{"formula": "CH3CH(a) → CH3C(a) + H(a) on the Si-terminated (10-12) face of NbSi2", "xc": "r²SCAN+rVV10//rev-vdW-DF2", "remark": "not checked against measurements", "reaction energy (each species adsorbed separately) [eV]": -0.22}
{"formula": "hydroxylated m-ZrO2(-111) slab carrying 4.5 bridging OH per nm²", "case": "reaction C5H7O2* + H* → Hacac at a full inhibitor layer of acetylacetone (enol) (bound by Hacac + OH* → C5H7O2* + H2O; 3.0 per nm²), supercell area of 1.33 nm²", "xc": "rev-vdW-DF2//r²SCAN+rVV10", "remark": "r2SCAN+rVV10 missed its lab check on layers' densities and losses", "reaction energy (to the separated products) [eV]": 1.96}